First-principles data

Crystal & Symmetry & Functional & Mean spin polarisation of a current that phonons alone scatter [%] & Largest spin polarisation along any direction of a current that phonons alone scatter [%] & Size of the mean spin polarisation of a current that phonons alone scatter [%] & Phonon-limited resistivity at 300 K along the best direction [μΩ cm] \\
\hline
Fe3Co4 & P4/mmm, tetragonal & DFT (PBEsol) & 98 & 99 & 98 & 2.75 \\
Gd2Fe3Ni7 & C2/m, monoclinic & DFT (PBEsol) & -81 & 86 & 81 & 17.09 \\
MnIr8 & I4/mmm, tetragonal & DFT (PBEsol) & 19 & 24 & 19 & 11.48 \\
MnFeNi6 & P4/mmm & DFT (PBEsol) & 84 & 85 & 84 & 2.98 \\
Hf2Co17 & R-3m, rhombohedral & DFT (PBEsol) & 90 & 90 & 90 & 18.11 \\
Fe4Ni3 & P-1, triclinic & DFT (PBEsol) & 91 & 92 & 91 & 4.33 \\
Fe14CoAl & Cmmm & DFT (PBEsol) & 58 & 65 & 58 & 18.95 \\
Fe13Ga3 & Amm2 & DFT (PBEsol) & 86 & 87 & 86 & 23.17 \\
NiMn2Se4 & Fd-3m, cubic & DFT (PBEsol) & 34 & 34 & 34 & 52.53 \\
Y3MnNi8 & R3m, rhombohedral & DFT (PBEsol) & 15 & 19 & 15 & 32.60 \\
L12 FeNi3 & Pm-3m & DFT (PBEsol) & 92 & 92 & 92 & 2.05 \\
FeCo3Ni4 & Amm2, orthorhombic & DFT (PBEsol) & 94 & 95 & 94 & 2.24 \\
Fe5B6 & Cmmm, orthorhombic & DFT (PBEsol) & 38 & 53 & 38 & 34.21 \\
Fe5Co4Al & P4/mmm & DFT (PBEsol) & 77 & 98 & 77 & 5.15 \\